First-principles data

Within PET-MAD-S 1.6+D3(BJ) (machine-learned potential), Ag2Al2Se3Te (space group C2) is found to have a shear modulus (Hill average) of 16.27 GPa and a Young's modulus (Hill average) of 44.35 GPa.

Within optB88-vdW, monoclinic TiCl4 (space group P2/c) (remark: doubtful) is found to have a hole mass (harmonic mean over directions) of 1.911 m_e.

C (space group Fd-3m) was studied in PBE (remark: without LO-TO splitting), where its top optical phonon equals 1291 cm⁻¹. As measured, C (Fd-3m) has a highest zone-centre phonon of 1332.3 cm⁻¹ (diamond, Raman).

tetragonal Ta3Si5 (space group P4/mmm) was studied in MS2, where its density of states within about 0.2 eV of the Fermi level equals 0.763 states/eV per atom.

wurtzite CdSe (space group P6_3mc) was studied in GW (G₀W₀@PBE), where its calculated smallest direct gap equals 1.285 eV. Measurements on CdSe (P63mc) find a band gap of 1.7 eV (bulk).

Within PET-OMat-S (machine-learned potential), hexagonal CaPb2 (space group P6_3/mmc) is found to have a volume of 33 Å³ per atom.

rhombohedral LaCuNCl (space group R3m) (P = 3 GPa) was studied in HSEsol, where its calculated band gap equals 3.2 eV.

Within PBEsol, trigonal Cd3MnAs2I2 (space group P3m1) (ferromagnetic configuration) is found to have a volume of 32 Å³ per atom.